Computed values

Task: estimate the RPBE on r²SCAN+rVV10 geometries result for a shorted capacitor of polar (Pca21) Hf0.5Zr0.5O2 (001) between Mo(110) electrodes (8 cation planes thick, ordered alloy, bcc Mo strained to fit the film, abrupt single-domain model, polarization counted from cubic fluorite, with 1/2 O added for each outermost cation at its top interface, at the bottom electrode) (remark: the same calculation in r2SCAN+rVV10 missed its lab check; includes any change in the interface's bonding).
Answer: change in the electron barrier on polarization switching (pointing away from the electrode minus toward it) 0.06 eV

Q: What does PBEsol on r²SCAN+rVV10 geometries give for a short-circuited HfN(111)/Hf0.5Zr0.5O2(001)/HfN(111) capacitor with a polar Pca2_1 film and Hf-terminated electrodes (NaCl-type HfN strained onto a cation-ordered film of 8 cation planes, sharp-interface monodomain model, polarization relative to the cubic CaF₂-type structure) (remark: the same calculation in r2SCAN+rVV10 missed its lab check; the electrode is strained by up to 5.3%; includes any change in the interface's bonding)?
A: The change in the electron barrier on polarization switching (pointing away from the electrode minus toward it) is 0.48 eV.

Q: What does TASK on r²SCAN+rVV10 geometries give for a shorted capacitor of polar (Pca21) ZrO2 (001) between Zr-ended ZrN(111) electrodes (8 cation planes thick, rock-salt ZrN strained to fit the film, abrupt single-domain model, polarization counted from cubic fluorite) (remark: the same calculation in r2SCAN+rVV10 missed its lab check; the electrode is strained by up to 6.2%; a band edge is near the Fermi level in r2SCAN+rVV10, so carriers may spill into the film; electrons in the film probably pin an interface's barrier; includes any change in the interface's bonding)?
A: The change in the electron barrier on polarization switching (pointing away from the electrode minus toward it) is 0.84 eV.

Q: What does r²SCAN+rVV10 give for a shorted Hf0.5Zr0.5O2-based FeCAP (Pca21 phase, (111) orientation) with Ir(111) electrodes (6 cation planes thick, ordered alloy, fcc Ir strained to fit the film, abrupt single-domain model, polarization counted from cubic fluorite, with 1/2 H added for each outermost cation at its top interface, at the top electrode) (remark: this method missed its lab check; includes any change in the interface's bonding)?
A: The change in the electron barrier on polarization switching (pointing away from the electrode minus toward it) is 0.19 eV and the effective screening length is 0.026 Å.

Q: What does TASK on r²SCAN+rVV10 geometries give for a shorted capacitor of polar (Pca21) HfO2 (001) between W(110) electrodes (8 cation planes thick, bcc W strained to fit the film, abrupt single-domain model, polarization counted from cubic fluorite, with 1 O removed for each outermost cation at its top interface, at the top electrode) (remark: the same calculation in r2SCAN+rVV10 missed its lab check; includes any change in the interface's bonding)?
A: The change in the electron barrier on polarization switching (pointing away from the electrode minus toward it) is 1.23 eV.

Task: estimate the PBEsol with a finer k-mesh on r²SCAN+rVV10 geometries result for a shorted Hf0.5Zr0.5O2-based FeCAP (Pca21 phase, (111) orientation) with Pt(111) electrodes (6 cation planes thick, ordered alloy, fcc Pt strained to fit the film, abrupt single-domain model, polarization counted from cubic fluorite, with Y in place of all the outermost cations and 1/2 O removed for each outermost cation at its top interface, at the top electrode) (remark: the same calculation in r2SCAN+rVV10 missed its lab check; an electrode reconstructed; includes any change in the interface's bonding).
Answer: change in the electron barrier on polarization switching (pointing away from the electrode minus toward it) 0.62 eV

Task: estimate the PBEsol on r²SCAN+rVV10 geometries result for a shorted TaC/Hf0.5Zr0.5O2/TaC ferroelectric capacitor (Pca21 film, all layers (001)-oriented) (NaCl-type TaC strained onto a cation-ordered film of 8 cation planes, sharp-interface monodomain model, polarization relative to the cubic CaF₂-type structure) (remark: the same calculation in r2SCAN+rVV10 missed its lab check; the electrode is strained by up to 5.3%; includes any change in the interface's bonding).
Answer: change in the electron barrier on polarization switching (pointing away from the electrode minus toward it) 1.45 eV

Q: What does PBEsol on r²SCAN+rVV10 geometries give for a shorted MIM capacitor with a wurtzite Al0.67Sc0.33N(0001) dielectric and Mo(110) electrodes (8 cation planes thick, ordered alloy with zigzag chains of the rarer cation, at -2% biaxial strain, bcc Mo strained to fit the film, abrupt single-domain model) (remark: the same calculation in r2SCAN+rVV10 missed its lab check; the electrode is strained by up to 6.3%; includes any change in the interface's bonding)?
A: The change in the electron barrier on polarization switching (pointing away from the electrode minus toward it) is -0.60 eV.